Formula  Functional  Remark  E_diss at 0 K [eV]
gas-phase dissociation GeMe2⁻ → GeMe⁻ + CH3  ωB97M-V//ωB97X-D3(BJ)  not checked against measurements  2.48
gas-phase dissociation SnCl3(NHMe)⁺ → SnCl2(NHMe) + Cl⁺  ωB97M-V//ωB97X-D3(BJ)  not checked against measurements; the ion is at best metastable  7.71
unimolecular dissociation pathway RuCl(OH)⁻ → OH⁻ + RuCl in vacuum  ωB97M-V//ωB97X-D3(BJ)  not checked against measurements  4.04
gas-phase dissociation GaMe2(GeH3)⁺ → GaMe2 + GeH3⁺  ωB97M-V//ωB97X-D3(BJ)  not checked against measurements  2.62